Computed values

crystal & symmetry & method & volume [Å^3/atom] \\
\hline
AuZr3N & Pm-3m, cubic & DFT (r2SCAN) & 17.6 \\
Li$_{3}$LuAu$_{2}$Ge$_{2}$ & P-4m2 & DFT (r2SCAN) & 16.3 \\